Calculated properties

| Crystal | Symmetry | Case | Method | Remark | Drude plasma energy (along c) [eV] |
|---|---|---|---|---|---|
| ZnPt₃ | I4/mmm | on the lattice of Ir3Zn | r2SCAN | doubtful | 4.740 |
| ZnRu₃ | I4/mmm | - | r2SCAN | doubtful | 3.769 |